Computed values

amorphous phase of InGaZnO₄ (3 K/ps quench), O atom (bonded to 1 Ga and 2 Zn; 2.45 Å from the defect) at an O vacancy holding one H (charge -1; as H on metal; the missing O was bonded to 1 Ga and 3 Zn; nearest metals Zn at 2.0 Å, Ga at 2.0 Å, In at 2.1 Å, Zn at 2.8 Å and Ga at 2.9 Å) by r2SCAN meta-GGA (remark: not checked against measurements; a learned potential made the glass; metals trap two of the electrons, and in HSE06 such forms are almost never as stable as charge +1; without the cell's charged background, about 0.2 eV higher per unit of positive charge; with the core hole its sign may differ) → initial-state contribution to the O 1s binding energy shift from the average over O atoms in the defect-free film -0.23 eV, initial-state O 1s core-level shift (CLS) from the same atom's binding energy in the pristine structure -0.10 eV